Simulation summary

## Si in the Ge(001) surface at a strain of −3% and Sb chemical potential Δμ = −0.12 eV
r2SCAN results
surface energy (E_surf): 0.362 J/m2
separation from the nearest phase boundary: 0.66 eV
energy of segregation: 0.0420 eV

## C in Si(001) at −4% strain under I at Δμ = −0.35 eV
VASP (PBE) results
surface energy (E_surf): 0.801 J/m2
average surface stress σs: -0.756 N/m
separation from the nearest phase boundary: 0.28 eV
energy of segregation: -0.221 eV

## Ga in Ge(001) at −3% strain under Bi at Δμ = −0.25 eV
VASP (PBE) results
surface energy (E_surf): 0.561 J/m2
average surface stress σs: -0.410 N/m
separation from the nearest phase boundary: 0.25 eV
energy of segregation: 0.0388 eV